{"compound": "gaseous HfCl3(NMe2)", "system": "name: trichloro(dimethylamido)hafnium", "method": "ωB97M-V without VV10//ωB97X-D3(BJ)", "permanent electric dipole moment [D]": 3.29}
{"compound": "gaseous NH2OH", "system": "name: hydroxylamine", "method": "ωB97M-V without VV10//ωB97X-D3(BJ)", "permanent electric dipole moment [D]": 0.58, "α_iso (static, electronic) [Å^3]": 2.75}
{"compound": "isolated neutral Li–Si atom pair", "system": "lowest-energy state found, μ > 0 for Si(δ+) polarity", "method": "scalar-relativistic r²SCAN", "μ(R = 0.25 Å) [D]": -1.19, "μ(R = 0.3 Å) [D]": -0.55, "μ(R = 0.35 Å) [D]": -0.06, "μ(R = 0.4 Å) [D]": 0.10, "μ(R = 0.45 Å) [D]": 0.10, "μ(R = 0.5 Å) [D]": 0.01}
{"compound": "gaseous Sc(acac)3", "system": "acac: acetylacetonato", "method": "PBE0-D3(BJ)", "total dipole moment [D]": 0.04, "energy of the highest-lying occupied molecular orbital [eV]": -6.43, "theoretical HOMO-LUMO separation [eV]": 5.08, "ZPE [kJ/mol]": 887.8, "standard molar entropy at 298 K [J/(mol K)]": 724, "wavenumber of the strongest IR-active mode in the harmonic approximation [cm-1]": 1652}
{"compound": "gaseous Pt(SiF2CH3)(CH3)(cod)", "system": "cod: 1,5-cyclooctadiene", "method": "ωB97X-D3(BJ)", "magnitude of the dipole moment [D]": 5.89}
{"compound": "gaseous W(C3H6N2)(CO)5 (C3H6N2 has SMILES [C-]1=[NH+]CCN1)", "system": "from the crystal with space group P-1, 2 formula units per primitive cell", "method": "rev-vdW-DF2", "dipole moment magnitude [D]": 8.63, "average tungsten–carbon bond length [angstrom]": 2.068}
{"compound": "isolated neutral C–Ne atom pair", "system": "lowest-energy state found, μ > 0 for Ne(δ+) polarity", "method": "scalar-relativistic r²SCAN", "μ(R = 0.07 Å) [D]": -0.59, "μ(R = 0.1 Å) [D]": -1.03, "μ(R = 0.125 Å) [D]": -1.36, "μ(R = 0.15 Å) [D]": -1.63, "μ(R = 0.2 Å) [D]": -2.07, "μ(R = 0.25 Å) [D]": -2.24}
{"compound": "gaseous MoBr2", "system": "name: molybdenum dibromide", "method": "ωB97M-V without VV10//ωB97X-D3(BJ)", "permanent electric dipole moment [D]": 2.74}
{"compound": "isolated neutral Ne–Cu atom pair", "system": "lowest-energy state found, μ > 0 for Cu(δ+) polarity", "method": "scalar-relativistic r²SCAN", "μ(R = 1.6 Å) [D]": -2.65, "μ(R = 1.8 Å) [D]": -2.16, "μ(R = 2 Å) [D]": -1.70, "μ(R = 2.2 Å) [D]": -1.29, "μ(R = 2.4 Å) [D]": -0.94, "μ(R = 2.6 Å) [D]": -0.67}
{"compound": "gaseous SiCl3(NEtMe)", "method": "PBE0-D3(BJ)", "total dipole moment [D]": 2.71, "energy of the highest-lying occupied molecular orbital [eV]": -7.15, "theoretical HOMO-LUMO separation [eV]": 6.84, "ZPE [kJ/mol]": 307.8, "standard molar entropy at 298 K [J/(mol K)]": 444, "wavenumber of the strongest IR-active mode in the harmonic approximation [cm-1]": 582}
{"compound": "gaseous Mo(CO)6", "method": "PBE0-D3(BJ)", "total dipole moment [D]": 0.00, "energy of the highest-lying occupied molecular orbital [eV]": -7.24, "theoretical HOMO-LUMO separation [eV]": 5.42, "ZPE [kJ/mol]": 130.7, "standard molar entropy at 298 K [J/(mol K)]": 472, "wavenumber of the strongest IR-active mode in the harmonic approximation [cm-1]": 2096}
{"compound": "an isolated pair of neutral Ar and Hf atoms", "system": "lowest electronic state found, positive if the Hf end is positive", "method": "scalar-relativistic r²SCAN", "μ(R = 3.5 Å) [D]": -0.83}
{"compound": "gaseous Ir2(cod)2(OEt)2", "system": "from the crystal with space group P2/c, 2 formula units per primitive cell", "method": "rev-vdW-DF2", "dipole moment magnitude [D]": 0.60, "average iridium–oxygen bond length [angstrom]": 2.080, "average iridium–carbon bond length [angstrom]": 2.103, "mean bridged Ir-Ir distance [Å]": 2.837}
{"compound": "isolated neutral Tc–Cd atom pair", "system": "lowest-energy state found, μ > 0 for Cd(δ+) polarity", "method": "scalar-relativistic r²SCAN", "μ(R = 2.4 Å) [D]": -0.29, "μ(R = 2.6 Å) [D]": -0.19}
{"compound": "gaseous Al2(C6H9F3NO)2(Me)4 (C6H9F3NO has SMILES CC(C)(C)N=C([O-])C(F)(F)F)", "system": "from the crystal with space group P21/c, 2 formula units per primitive cell, an ordered model of a disordered crystal", "method": "rev-vdW-DF2", "dipole moment magnitude [D]": 1.12, "average aluminum–nitrogen bond length [angstrom]": 2.192, "average aluminum–oxygen bond length [angstrom]": 2.011, "average aluminum–carbon bond length [angstrom]": 1.967}
{"compound": "gaseous CrBr", "method": "PBE0-D3(BJ)", "total dipole moment [D]": 5.38, "energy of the highest-lying occupied molecular orbital [eV]": -6.12, "theoretical HOMO-LUMO separation [eV]": 3.36, "ZPE [kJ/mol]": 1.8, "standard molar entropy at 298 K [J/(mol K)]": 263, "wavenumber of the strongest IR-active mode in the harmonic approximation [cm-1]": 300}
{"compound": "gaseous ZnCl2", "system": "from the crystal with space group P42/nmc, 2 formula units per primitive cell", "method": "rev-vdW-DF2", "dipole moment magnitude [D]": 0.01, "lowest harmonic frequency ω_min [cm-1]": 107}
{"compound": "gaseous MoO2Cl(OH)", "system": "name: chloro(hydroxo)dioxomolybdenum", "method": "ωB97M-V without VV10//ωB97X-D3(BJ)", "permanent electric dipole moment [D]": 2.65}
{"compound": "isolated neutral H–Sc atom pair", "system": "lowest-energy state found, μ > 0 for Sc(δ+) polarity", "method": "scalar-relativistic r²SCAN", "μ(R = 0.25 Å) [D]": 0.10, "μ(R = 0.3 Å) [D]": 0.04, "μ(R = 0.35 Å) [D]": 0.09, "μ(R = 0.4 Å) [D]": 0.74, "μ(R = 0.45 Å) [D]": 0.85, "μ(R = 0.5 Å) [D]": 0.98}
{"compound": "gaseous Ni(CO)3", "method": "ωB97X-D3(BJ)", "magnitude of the dipole moment [D]": 0.00}
{"compound": "isolated neutral Mn–In atom pair", "system": "lowest-energy state found, μ > 0 for In(δ+) polarity", "method": "scalar-relativistic r²SCAN", "μ(R = 0.7 Å) [D]": -1.30, "μ(R = 0.8 Å) [D]": -1.33, "μ(R = 0.9 Å) [D]": -1.32, "μ(R = 1 Å) [D]": -2.20, "μ(R = 1.1 Å) [D]": -1.74, "μ(R = 1.2 Å) [D]": -2.02}
{"compound": "gaseous CoCl2(PH3)", "system": "name: dichloro(phosphine)cobalt", "method": "ωB97M-V without VV10//ωB97X-D3(BJ)", "permanent electric dipole moment [D]": 5.19}
{"compound": "gaseous GeH3", "method": "ωB97X-D3(BJ)", "magnitude of the dipole moment [D]": 0.02}
{"compound": "gaseous Cr(CO)5(thf)", "system": "thf: tetrahydrofuran", "method": "PBE0-D3(BJ)", "total dipole moment [D]": 6.41, "energy of the highest-lying occupied molecular orbital [eV]": -6.29, "theoretical HOMO-LUMO separation [eV]": 4.52, "ZPE [kJ/mol]": 426.6, "standard molar entropy at 298 K [J/(mol K)]": 563, "wavenumber of the strongest IR-active mode in the harmonic approximation [cm-1]": 2057}